According to r²SCAN shifted to the HSE06 gap, KCoCrSe3 in P21/m has a long-wavelength index of refraction of 2.60, a high-frequency dielectric constant of 6.74, a refractive index at a wavelength of 589 nm of 3.33, a long-wavelength refractive-index anisotropy of 0.413, a birefringence at a wavelength of 589 nm of 1.290 and a direct absorption onset at α = 1 μm⁻¹ of 2.04 eV.